When SrRhGa [P4/nmm] is calculated with HSE06, the DOS near E_F (about ±0.2 eV) is 0.159 states/eV per atom, the polycrystalline shear modulus in the Voigt-Reuss-Hill approximation is 28.92 GPa, the VRH-averaged elastic modulus E is 68.99 GPa, the elastic tensor component C11 is 116.6 GPa, the elastic tensor component C12 is 38.20 GPa and the elastic tensor component C13 is 18.15 GPa.
When CaMnRhP2 [I-4m2] (+0.5% uniaxial strain along [100]) is calculated with PBEsol, the DOS near E_F (about ±0.2 eV) is 0.430 states/eV per atom, the energy relative to the unstrained structure is 0.278 meV/atom and the stress along the uniaxial loading direction (positive for tension) is 1.193 GPa.
When RhAuCu4 [F-43m] is calculated with LAK, the DOS near E_F (about ±0.2 eV) is 0.413 states/eV per atom.
When SrYAl4 [F-43m] ((110)-plane biaxial strain: -0.5%) is calculated with LDA, the DOS near E_F (about ±0.2 eV) is 0.562 states/eV per atom, the energy relative to the unstrained structure is 0.469 meV/atom and the direction-averaged in-plane stress σ_ip (positive for tension) is -0.811 GPa.
When HfRuN2 [Pmma] is calculated with r2SCAN, the DOS near E_F (about ±0.2 eV) is 0.421 states/eV per atom.
When CuPt-type PdAg is calculated with HSE06, the DOS near E_F (about ±0.2 eV) is 0.343 states/eV per atom and the average electron speed at the Fermi level is 8.242 10⁵ m/s.
When HfTaSi2C4 [P3m1] is calculated with MS-PBEl, the DOS near E_F (about ±0.2 eV) is 0.258 states/eV per atom.
When CaNi2InZn2 [P-3m1] is calculated with HSE03, the DOS near E_F (about ±0.2 eV) is 0.337 states/eV per atom, the polycrystalline shear modulus in the Voigt-Reuss-Hill approximation is 29.12 GPa, the VRH-averaged elastic modulus E is 75.95 GPa, the elastic tensor component C11 is 137.0 GPa, the elastic tensor component C12 is 65.71 GPa and the elastic tensor component C13 is 39.79 GPa.
We ran r2SCAN on Ag2Pd2SnSb [P4mm] and found that its DOS near E_F (about ±0.2 eV) is 0.343 states/eV per atom.
We ran r2SCAN on Cu5Ge [Cmmm] (lattice fixed to that of Cu5Si) and found that its DOS near E_F (about ±0.2 eV) is 0.289 states/eV per atom.
When CaScTeSe [R3m] (lattice fixed to that of CaYTeSe) is calculated with TPSS, the DOS near E_F (about ±0.2 eV) is 0.602 states/eV per atom and the average electron speed at the Fermi level is 3.702 10⁵ m/s.
Experiment gives unstrained MnPd (CuAuI type, P4/mmm) an ordered moment of 4.4 μB (for Mn, 298 K, neutron diffraction). We ran HISS on CsCl-type MnPd ((110)-plane biaxial strain: -2%) (remark: not the ground state) and found that its DOS near E_F (about ±0.2 eV) is 0.294 states/eV per atom, its spin polarization around the Fermi energy is -10.72 %, its maximum site-projected spin moment is 4.524 μ_B and its direction-averaged in-plane stress σ_ip (positive for tension) is -3.820 GPa.
We ran MN12-L on ordered HfSi0.5Ge0.5 [Amm2] and found that its DOS near E_F (about ±0.2 eV) is 0.265 states/eV per atom.
When Ba2RuAlO6 [Fm-3m] is calculated with LDA (remark: not the ground state), the DOS near E_F (about ±0.2 eV) is 0.432 states/eV per atom, the spin polarization around the Fermi energy is 14.08 % and the maximum site-projected spin moment is 1.265 μ_B.
When γ-TiCu [P4/nmm] ((100)-plane biaxial strain: +1.2%) is calculated with r2SCAN+D3(BJ)-ATM, the DOS near E_F (about ±0.2 eV) is 0.584 states/eV per atom, the average electron speed at the Fermi level is 3.957 10⁵ m/s, the energy relative to the unstrained structure is 2.389 meV/atom and the direction-averaged in-plane stress σ_ip (positive for tension) is 2.106 GPa.
When NaIrF6 [R-3] is calculated with SCAN+rVV10, the DOS near E_F (about ±0.2 eV) is 0.929 states/eV per atom, the spin polarization around the Fermi energy is -100 % and the maximum site-projected spin moment is 1.245 μ_B.